Relaxed structures from a DFT study of AlH(hfac) adsorbed on Al/Cu-terminated η2-CuAl(001) (axes b < c < a)

They can include metastable forms and reference structures, such as a clean host or a free molecule. Learned potentials proposed many of the starting structures, and made any amorphous part.

A slab (Al73C5Cu66F6H2O2), relaxed in rev-vdW-DF2 with the first 96 atoms held:
154
Lattice="12.7364 0 0 -3.9308 11.6078 0 0 0 30" pbc="T T F"
Al 2.988 1.012 6
Al 9.356 1.012 6
Cu 0.957 2.48 6.026
Cu 7.325 2.48 6.026
Al 1.677 4.881 6
Al 8.045 4.881 6
Cu -0.354 6.35 6.026
Cu 6.015 6.35 6.026
Al 0.367 8.75 6
Al 6.735 8.75 6
Cu -1.664 10.219 6.026
Cu 4.704 10.219 6.026
Al 0.236 0.08 6.053
Al 6.604 0.08 6.053
Al -1.074 3.949 6.053
Al 5.294 3.949 6.053
Al -2.385 7.819 6.053
Al 3.984 7.819 6.053
Cu 3.058 3.192 7.314
Cu 9.426 3.192 7.314
Cu 1.748 7.061 7.314
Cu 8.116 7.061 7.314
Cu 0.438 10.931 7.314
Cu 6.806 10.931 7.314
Cu 5.284 1.789 7.399
Cu 11.652 1.789 7.399
Cu 3.973 5.659 7.399
Cu 10.341 5.659 7.399
Cu 2.663 9.528 7.399
Cu 9.031 9.528 7.399
Al 0.909 2.464 8.638
Al 7.277 2.464 8.638
Al -0.401 6.334 8.638
Al 5.967 6.334 8.638
Al -1.711 10.203 8.638
Al 4.657 10.203 8.638
Al 3.487 1.181 8.86
Al 9.855 1.181 8.86
Al 2.177 5.05 8.86
Al 8.545 5.05 8.86
Al 0.866 8.919 8.86
Al 7.235 8.919 8.86
Al 4.754 3.767 9.083
Al 11.123 3.767 9.083
Al 3.444 7.636 9.083
Al 9.812 7.636 9.083
Al 2.134 11.505 9.083
Al 8.502 11.505 9.083
Cu 1.69 0.572 10.321
Cu 8.059 0.572 10.321
Cu 0.38 4.442 10.321
Cu 6.748 4.442 10.321
Cu -0.93 8.311 10.321
Cu 5.438 8.311 10.321
Cu 2.605 3.039 10.406
Cu 8.974 3.039 10.406
Cu 1.295 6.908 10.406
Cu 7.663 6.908 10.406
Cu -0.015 10.777 10.406
Cu 6.353 10.777 10.406
Al 3.986 1.35 11.72
Al 10.354 1.35 11.72
Al 0.37 2.282 11.668
Al 6.738 2.282 11.668
Cu 4.707 3.75 11.694
Cu 11.075 3.75 11.694
Al 2.676 5.219 11.72
Al 9.044 5.219 11.72
Al -0.941 6.151 11.668
Al 5.427 6.151 11.668
Cu 3.397 7.62 11.694
Cu 9.765 7.62 11.694
Al 1.366 9.088 11.72
Al 7.734 9.088 11.72
Al -2.251 10.02 11.668
Al 4.117 10.02 11.668
Cu 2.086 11.489 11.694
Cu 8.455 11.489 11.694
Cu 1.75 0.593 12.982
Cu 8.119 0.593 12.982
Cu 0.44 4.462 12.982
Cu 6.808 4.462 12.982
Cu -0.87 8.331 12.982
Cu 5.498 8.331 12.982
Cu 2.666 3.059 13.067
Cu 9.034 3.059 13.067
Cu 1.355 6.928 13.067
Cu 7.723 6.928 13.067
Cu 0.045 10.798 13.067
Cu 6.413 10.798 13.067
Al 4.659 3.734 14.305
Al 11.028 3.734 14.305
Al 3.349 7.604 14.305
Al 9.717 7.604 14.305
Al 2.039 11.473 14.305
Al 8.407 11.473 14.305
Al 0.842 2.445 14.549
Al -0.465 6.31 14.542
Al -1.767 10.183 14.541
Al 7.223 2.429 14.555
Al 5.917 6.289 14.557
Al 4.627 10.219 14.585
Al 0.822 8.895 14.717
Al 7.203 8.906 14.735
Al 3.422 1.161 14.774
Al 9.782 1.179 14.788
Al 2.131 5.037 14.779
Al 8.501 5.013 14.751
Cu 5.016 8.153 16.038
Cu 2.818 9.554 16.031
Cu 9.19 9.587 16.037
Cu 5.435 1.848 16.079
Cu 11.799 1.818 16.093
Cu 10.499 5.697 16.078
Cu 4.119 5.79 16.145
Cu 1.217 0.426 16.177
Cu 7.583 0.361 16.236
Cu -0.081 4.288 16.177
Cu 6.274 4.296 16.171
Cu -1.427 8.139 16.168
Al 10.337 3.467 17.136
Al 1.367 11.238 17.131
Al 4.016 3.546 17.178
Cu 8.386 4.982 17.246
Al 9.021 7.365 17.154
Cu 0.68 8.883 17.175
Cu 7.108 8.863 17.22
Al 7.7 11.202 17.177
Cu 9.668 1.036 17.313
Cu 3.33 1.145 17.289
Al 1.356 2.644 17.315
Al 7.69 2.59 17.322
Cu 2.045 5.057 17.295
Al 0.099 6.515 17.272
Al -1.301 10.354 17.306
Al 6.338 6.447 17.453
Al 2.797 7.538 17.521
Al 4.921 10.167 17.559
O 4.637 9.172 19.196
O 5.955 6.702 19.305
C 3.48 8.31 19.426
Al 6.384 8.543 19.466
F 2.293 10.38 19.714
F 5.226 3.958 19.772
C 4.857 6.292 20.039
C 3.747 7.042 20.136
C 2.508 9.141 20.251
F 1.3 8.531 20.37
C 5.035 4.965 20.706
H 2.922 6.648 20.732
H 6.95 8.828 20.918
F 3.963 4.613 21.442
F 6.128 4.933 21.499
F 2.959 9.368 21.514

A slab (Al73C5Cu66F6H2O2), relaxed in rev-vdW-DF2 with the first 96 atoms held:
154
Lattice="12.7364 0 0 -3.9308 11.6078 0 0 0 30" pbc="T T F"
Al 2.988 1.012 6
Al 9.356 1.012 6
Cu 0.957 2.48 6.026
Cu 7.325 2.48 6.026
Al 1.677 4.881 6
Al 8.045 4.881 6
Cu -0.354 6.35 6.026
Cu 6.015 6.35 6.026
Al 0.367 8.75 6
Al 6.735 8.75 6
Cu -1.664 10.219 6.026
Cu 4.704 10.219 6.026
Al 0.236 0.08 6.053
Al 6.604 0.08 6.053
Al -1.074 3.949 6.053
Al 5.294 3.949 6.053
Al -2.385 7.819 6.053
Al 3.984 7.819 6.053
Cu 3.058 3.192 7.314
Cu 9.426 3.192 7.314
Cu 1.748 7.061 7.314
Cu 8.116 7.061 7.314
Cu 0.438 10.931 7.314
Cu 6.806 10.931 7.314
Cu 5.284 1.789 7.399
Cu 11.652 1.789 7.399
Cu 3.973 5.659 7.399
Cu 10.341 5.659 7.399
Cu 2.663 9.528 7.399
Cu 9.031 9.528 7.399
Al 0.909 2.464 8.638
Al 7.277 2.464 8.638
Al -0.401 6.334 8.638
Al 5.967 6.334 8.638
Al -1.711 10.203 8.638
Al 4.657 10.203 8.638
Al 3.487 1.181 8.86
Al 9.855 1.181 8.86
Al 2.177 5.05 8.86
Al 8.545 5.05 8.86
Al 0.866 8.919 8.86
Al 7.235 8.919 8.86
Al 4.754 3.767 9.083
Al 11.123 3.767 9.083
Al 3.444 7.636 9.083
Al 9.812 7.636 9.083
Al 2.134 11.505 9.083
Al 8.502 11.505 9.083
Cu 1.69 0.572 10.321
Cu 8.059 0.572 10.321
Cu 0.38 4.442 10.321
Cu 6.748 4.442 10.321
Cu -0.93 8.311 10.321
Cu 5.438 8.311 10.321
Cu 2.605 3.039 10.406
Cu 8.974 3.039 10.406
Cu 1.295 6.908 10.406
Cu 7.663 6.908 10.406
Cu -0.015 10.777 10.406
Cu 6.353 10.777 10.406
Al 3.986 1.35 11.72
Al 10.354 1.35 11.72
Al 0.37 2.282 11.668
Al 6.738 2.282 11.668
Cu 4.707 3.75 11.694
Cu 11.075 3.75 11.694
Al 2.676 5.219 11.72
Al 9.044 5.219 11.72
Al -0.941 6.151 11.668
Al 5.427 6.151 11.668
Cu 3.397 7.62 11.694
Cu 9.765 7.62 11.694
Al 1.366 9.088 11.72
Al 7.734 9.088 11.72
Al -2.251 10.02 11.668
Al 4.117 10.02 11.668
Cu 2.086 11.489 11.694
Cu 8.455 11.489 11.694
Cu 1.75 0.593 12.982
Cu 8.119 0.593 12.982
Cu 0.44 4.462 12.982
Cu 6.808 4.462 12.982
Cu -0.87 8.331 12.982
Cu 5.498 8.331 12.982
Cu 2.666 3.059 13.067
Cu 9.034 3.059 13.067
Cu 1.355 6.928 13.067
Cu 7.723 6.928 13.067
Cu 0.045 10.798 13.067
Cu 6.413 10.798 13.067
Al 4.659 3.734 14.305
Al 11.028 3.734 14.305
Al 3.349 7.604 14.305
Al 9.717 7.604 14.305
Al 2.039 11.473 14.305
Al 8.407 11.473 14.305
Al 7.225 2.437 14.54
Al 5.904 6.313 14.546
Al 4.588 10.181 14.546
Al 0.844 2.467 14.559
Al -0.465 6.324 14.555
Al -1.726 10.171 14.583
Al 3.457 1.173 14.736
Al 2.12 5.051 14.749
Al 7.184 8.911 14.718
Al 9.813 1.159 14.778
Al 8.481 5.032 14.774
Al 0.804 8.876 14.789
Cu 1.262 0.437 16.038
Cu 5.453 1.84 16.043
Cu 9.169 9.598 16.029
Cu 11.85 1.77 16.145
Cu 4.122 5.707 16.076
Cu 10.499 5.701 16.08
Cu 2.79 9.598 16.092
Cu 7.605 0.404 16.178
Cu -0.086 4.264 16.174
Cu 6.284 4.268 16.176
Cu 4.933 8.146 16.169
Cu -1.437 8.187 16.235
Al 2.629 7.39 17.13
Al 9.039 7.378 17.127
Cu 3.356 1.144 17.222
Al 3.966 3.494 17.16
Al 10.403 3.487 17.178
Cu 2.009 4.999 17.245
Cu 7.062 8.832 17.175
Al 1.318 11.257 17.178
Cu 9.757 1.09 17.294
Al 7.744 2.587 17.307
Cu 8.4 4.978 17.288
Al 0.002 6.481 17.322
Al 6.386 6.461 17.309
Cu 0.627 8.92 17.315
Al 5.162 10.358 17.277
Al 1.271 2.591 17.456
Al 7.93 11.183 17.52
Al -1.518 10.386 17.557
O -2.35 10.999 19.193
O 1.117 2.149 19.305
C 8.945 10.974 19.423
Al 2.581 0.954 19.467
F 9.271 8.609 19.704
F -1.129 3.883 19.779
C -0.004 1.803 20.038
C 12.311 0.531 20.133
C 8.685 9.721 20.245
F 7.357 9.466 20.366
H 11.416 0.339 20.727
C -0.671 2.962 20.709
H 3.201 1.07 20.919
F 10.998 2.586 21.44
F 0.176 3.647 21.508
F 9.184 9.813 21.507

A slab (Al73C5Cu66F6H2O2), relaxed in rev-vdW-DF2 with the first 96 atoms held:
154
Lattice="12.7364 0 0 -3.9308 11.6078 0 0 0 30" pbc="T T F"
Al 2.988 1.012 6
Al 9.356 1.012 6
Cu 0.957 2.48 6.026
Cu 7.325 2.48 6.026
Al 1.677 4.881 6
Al 8.045 4.881 6
Cu -0.354 6.35 6.026
Cu 6.015 6.35 6.026
Al 0.367 8.75 6
Al 6.735 8.75 6
Cu -1.664 10.219 6.026
Cu 4.704 10.219 6.026
Al 0.236 0.08 6.053
Al 6.604 0.08 6.053
Al -1.074 3.949 6.053
Al 5.294 3.949 6.053
Al -2.385 7.819 6.053
Al 3.984 7.819 6.053
Cu 3.058 3.192 7.314
Cu 9.426 3.192 7.314
Cu 1.748 7.061 7.314
Cu 8.116 7.061 7.314
Cu 0.438 10.931 7.314
Cu 6.806 10.931 7.314
Cu 5.284 1.789 7.399
Cu 11.652 1.789 7.399
Cu 3.973 5.659 7.399
Cu 10.341 5.659 7.399
Cu 2.663 9.528 7.399
Cu 9.031 9.528 7.399
Al 0.909 2.464 8.638
Al 7.277 2.464 8.638
Al -0.401 6.334 8.638
Al 5.967 6.334 8.638
Al -1.711 10.203 8.638
Al 4.657 10.203 8.638
Al 3.487 1.181 8.86
Al 9.855 1.181 8.86
Al 2.177 5.05 8.86
Al 8.545 5.05 8.86
Al 0.866 8.919 8.86
Al 7.235 8.919 8.86
Al 4.754 3.767 9.083
Al 11.123 3.767 9.083
Al 3.444 7.636 9.083
Al 9.812 7.636 9.083
Al 2.134 11.505 9.083
Al 8.502 11.505 9.083
Cu 1.69 0.572 10.321
Cu 8.059 0.572 10.321
Cu 0.38 4.442 10.321
Cu 6.748 4.442 10.321
Cu -0.93 8.311 10.321
Cu 5.438 8.311 10.321
Cu 2.605 3.039 10.406
Cu 8.974 3.039 10.406
Cu 1.295 6.908 10.406
Cu 7.663 6.908 10.406
Cu -0.015 10.777 10.406
Cu 6.353 10.777 10.406
Al 3.986 1.35 11.72
Al 10.354 1.35 11.72
Al 0.37 2.282 11.668
Al 6.738 2.282 11.668
Cu 4.707 3.75 11.694
Cu 11.075 3.75 11.694
Al 2.676 5.219 11.72
Al 9.044 5.219 11.72
Al -0.941 6.151 11.668
Al 5.427 6.151 11.668
Cu 3.397 7.62 11.694
Cu 9.765 7.62 11.694
Al 1.366 9.088 11.72
Al 7.734 9.088 11.72
Al -2.251 10.02 11.668
Al 4.117 10.02 11.668
Cu 2.086 11.489 11.694
Cu 8.455 11.489 11.694
Cu 1.75 0.593 12.982
Cu 8.119 0.593 12.982
Cu 0.44 4.462 12.982
Cu 6.808 4.462 12.982
Cu -0.87 8.331 12.982
Cu 5.498 8.331 12.982
Cu 2.666 3.059 13.067
Cu 9.034 3.059 13.067
Cu 1.355 6.928 13.067
Cu 7.723 6.928 13.067
Cu 0.045 10.798 13.067
Cu 6.413 10.798 13.067
Al 4.659 3.734 14.305
Al 11.028 3.734 14.305
Al 3.349 7.604 14.305
Al 9.717 7.604 14.305
Al 2.039 11.473 14.305
Al 8.407 11.473 14.305
Al 0.836 2.439 14.536
Al -0.463 6.308 14.549
Al -1.762 10.187 14.541
Al 7.21 2.44 14.555
Al 5.931 6.302 14.58
Al 4.619 10.205 14.573
Al 7.205 8.908 14.719
Al 3.431 1.173 14.751
Al 9.786 1.182 14.773
Al 2.133 5.032 14.762
Al 8.491 5.011 14.768
Al 0.815 8.894 14.756
Cu 9.194 9.584 16.024
Cu 11.797 1.832 16.084
Cu 5.417 1.876 16.083
Cu 4.147 5.682 16.125
Cu 10.484 5.71 16.081
Cu 4.995 8.149 16.09
Cu 2.831 9.567 16.084
Cu 1.209 0.413 16.169
Cu 7.588 0.386 16.197
Cu -0.096 4.274 16.169
Cu 6.272 4.309 16.181
Cu -1.412 8.142 16.175
Al 10.319 3.49 17.131
Al 1.367 11.255 17.13
Cu 3.33 1.116 17.237
Al 2.719 7.376 17.192
Al 8.998 7.376 17.153
Cu 7.102 8.888 17.179
Al 7.708 11.227 17.167
Cu 9.673 1.085 17.288
Al 1.41 2.633 17.261
Al 7.668 2.601 17.326
Cu 2.027 5.001 17.253
Cu 8.351 5.013 17.28
Al 0.036 6.472 17.306
Cu 0.707 8.856 17.253
Al -1.29 10.341 17.309
Al 4.128 3.533 17.538
Al 6.276 6.476 17.548
Al 4.978 10.266 17.513
F 4.564 3.615 19.177
O 4.807 9.547 19.338
O 5.879 6.968 19.375
Al 6.539 8.731 19.448
F 2.538 10.968 19.643
C 3.741 8.923 19.936
C 4.792 6.67 20.187
C 3.711 7.615 20.309
C 2.694 9.878 20.459
F 1.487 9.296 20.611
H 2.838 7.285 20.874
H 7.135 9.023 20.89
F 5.952 4.818 21.046
C 4.877 5.562 20.959
F 3.062 10.379 21.667
F 3.913 5.155 21.762

A slab (Al73C5Cu66F6H2O2), relaxed in rev-vdW-DF2 with the first 96 atoms held:
154
Lattice="12.7364 0 0 -3.9308 11.6078 0 0 0 30" pbc="T T F"
Al 2.988 1.012 6
Al 9.356 1.012 6
Cu 0.957 2.48 6.026
Cu 7.325 2.48 6.026
Al 1.677 4.881 6
Al 8.045 4.881 6
Cu -0.354 6.35 6.026
Cu 6.015 6.35 6.026
Al 0.367 8.75 6
Al 6.735 8.75 6
Cu -1.664 10.219 6.026
Cu 4.704 10.219 6.026
Al 0.236 0.08 6.053
Al 6.604 0.08 6.053
Al -1.074 3.949 6.053
Al 5.294 3.949 6.053
Al -2.385 7.819 6.053
Al 3.984 7.819 6.053
Cu 3.058 3.192 7.314
Cu 9.426 3.192 7.314
Cu 1.748 7.061 7.314
Cu 8.116 7.061 7.314
Cu 0.438 10.931 7.314
Cu 6.806 10.931 7.314
Cu 5.284 1.789 7.399
Cu 11.652 1.789 7.399
Cu 3.973 5.659 7.399
Cu 10.341 5.659 7.399
Cu 2.663 9.528 7.399
Cu 9.031 9.528 7.399
Al 0.909 2.464 8.638
Al 7.277 2.464 8.638
Al -0.401 6.334 8.638
Al 5.967 6.334 8.638
Al -1.711 10.203 8.638
Al 4.657 10.203 8.638
Al 3.487 1.181 8.86
Al 9.855 1.181 8.86
Al 2.177 5.05 8.86
Al 8.545 5.05 8.86
Al 0.866 8.919 8.86
Al 7.235 8.919 8.86
Al 4.754 3.767 9.083
Al 11.123 3.767 9.083
Al 3.444 7.636 9.083
Al 9.812 7.636 9.083
Al 2.134 11.505 9.083
Al 8.502 11.505 9.083
Cu 1.69 0.572 10.321
Cu 8.059 0.572 10.321
Cu 0.38 4.442 10.321
Cu 6.748 4.442 10.321
Cu -0.93 8.311 10.321
Cu 5.438 8.311 10.321
Cu 2.605 3.039 10.406
Cu 8.974 3.039 10.406
Cu 1.295 6.908 10.406
Cu 7.663 6.908 10.406
Cu -0.015 10.777 10.406
Cu 6.353 10.777 10.406
Al 3.986 1.35 11.72
Al 10.354 1.35 11.72
Al 0.37 2.282 11.668
Al 6.738 2.282 11.668
Cu 4.707 3.75 11.694
Cu 11.075 3.75 11.694
Al 2.676 5.219 11.72
Al 9.044 5.219 11.72
Al -0.941 6.151 11.668
Al 5.427 6.151 11.668
Cu 3.397 7.62 11.694
Cu 9.765 7.62 11.694
Al 1.366 9.088 11.72
Al 7.734 9.088 11.72
Al -2.251 10.02 11.668
Al 4.117 10.02 11.668
Cu 2.086 11.489 11.694
Cu 8.455 11.489 11.694
Cu 1.75 0.593 12.982
Cu 8.119 0.593 12.982
Cu 0.44 4.462 12.982
Cu 6.808 4.462 12.982
Cu -0.87 8.331 12.982
Cu 5.498 8.331 12.982
Cu 2.666 3.059 13.067
Cu 9.034 3.059 13.067
Cu 1.355 6.928 13.067
Cu 7.723 6.928 13.067
Cu 0.045 10.798 13.067
Cu 6.413 10.798 13.067
Al 4.659 3.734 14.305
Al 11.028 3.734 14.305
Al 3.349 7.604 14.305
Al 9.717 7.604 14.305
Al 2.039 11.473 14.305
Al 8.407 11.473 14.305
Al 0.843 2.447 14.532
Al 7.219 2.442 14.539
Al 5.912 6.309 14.521
Al -1.748 10.176 14.545
Al 4.572 10.197 14.518
Al -0.46 6.311 14.559
Al 3.444 1.172 14.746
Al 2.124 5.039 14.724
Al 7.219 8.936 14.701
Al 9.804 1.153 14.771
Al 8.481 5.007 14.832
Al 0.821 8.896 14.804
Cu 4.128 5.697 16.002
Cu 5.021 8.196 16.02
Cu 5.452 1.864 16.087
Cu 11.808 1.863 16.076
Cu 6.288 4.322 16.098
Cu 10.47 5.717 16.103
Cu 2.867 9.512 16.142
Cu 9.232 9.585 16.067
Cu 1.25 0.416 16.156
Cu 7.604 0.41 16.154
Cu -0.092 4.291 16.183
Cu -1.354 8.127 16.21
Cu 3.376 1.111 17.236
Al 1.432 2.63 17.239
Al 10.333 3.536 17.176
Cu 2.082 4.984 17.201
Al 9.033 7.381 17.19
Cu 7.124 8.94 17.166
Al 1.433 11.236 17.16
Al 7.781 11.284 17.163
Cu 9.703 1.147 17.284
Al 7.69 2.606 17.315
Al 0.176 6.487 17.29
Al 6.321 6.628 17.318
Cu 0.83 8.817 17.346
Al -1.211 10.328 17.296
Al 5.11 10.35 17.262
Al 4.135 3.542 17.381
Cu 8.266 5.018 17.458
Al 3.06 7.335 17.6
O 5.601 6.409 19.011
O 4.798 3.867 19.152
Al 6.473 4.761 19.327
C 4.25 6.82 19.393
F 5.061 9.049 19.825
C 3.841 4.411 20.012
C 3.558 5.724 20.1
F 2.683 2.335 20.249
C 4.392 7.987 20.365
F 3.165 8.438 20.738
H 6.947 4.521 20.819
H 2.773 6.013 20.8
C 3.226 3.386 20.931
F 5.066 7.666 21.499
F 2.248 3.915 21.696
F 4.165 2.857 21.754
